Simulation summary

cubic Cs3AgCl4 [Pm-3m]
functional: PBE+D3(BJ)
remark: doubtful: it includes the strain energy of another functional's geometry
mixing energy relative to CsCl and AgCl in the Fm-3m structure: 162.5 meV per atom